Computed values

* La8Pt5AuPb2 (Fmm2): r²SCAN+rVV10+SOC (remark: doubtful: it includes the strain energy of another functional's geometry) ΔH_mix relative to La4Au3Pb (Pmm2) and La4Pt3Pb (Pmm2) 3.913 meV atom⁻¹